formula; space group; method; colour parameter L*; CIELAB a*; b*; chroma in the CIE L*a*b* colour space
Y3Zn3Ga8; Immm; r2SCAN; 82; -1; -1; 1
ZrTi2GaC; P4/mmm; r2SCAN; 77; -3; -4; 5
Mn4Al11; P-1; r2SCAN; 77; 1; 0.00; 1
Y4AuTe2S; P2/m; r²SCAN+rVV10; 61; 1; 2; 2
Ca2AlSi; P21/m; r2SCAN; 72; 3; 3; 4
MgZn12; I4/mmm; r2SCAN; 92; 0.00; -1; 1
BaAu3Bi; C2/m; r²SCAN+rVV10; 78; 3; 5; 6
PrCr2Si2C; P4/mmm; r2SCAN; 75; -2; 0.00; 2
Ba3Bi2Sb4; C2/m; r²SCAN+rVV10; 72; 2; -3; 3
cubic Ti3Sb; -; r2SCAN; 80; -1; 9; 9
Ti4ZnAl11; P4mm; r2SCAN; 80; -3; 5; 6
BaRhInSn; R3m; r2SCAN; 74; 2; 16; 16
Sc3VRu4; P4/mmm; r2SCAN; 80; -1; 3; 3
YScTeS; R3m; r2SCAN; 68; 7; 11; 13
LaPdZn2; Cmcm; r2SCAN; 81; -2; 4; 4
LaIr2GaP; P4/nmm; r2SCAN; 73; 3; 2; 4
PtCu4; I4/m; r2SCAN; 82; 0.00; 5; 5
TiSnS2; P63/mmc; r2SCAN; 76; -5; 7; 8
Ba6Mg5Zn; Cmmm; r2SCAN; 79; -5; 4; 7
Sc4PtGa12; Im-3m; r2SCAN; 81; -1; 4; 4
Ag2Zn; P-62m; r2SCAN; 91; -2; 0.00; 2
Sc2TaPt9; P4/mmm; r2SCAN; 81; -3; -1; 3
Pd8AuIn2; C2/m; r2SCAN; 81; 1; 4; 5
Y6C2PTe3; C2/m; r2SCAN; 66; -1; 6; 6